{"compound": "triclinic ZrGeSSe3", "space_group": "P1", "method": "PET-MAD-S 1.6 (machine-learned potential)", "remark": "doubtful: it includes the strain energy of another functional's geometry", "alloy formation enthalpy from the P-1 parent compounds Zr2SSe3 and Ge2SSe3 [meV atom⁻¹]": 53.63}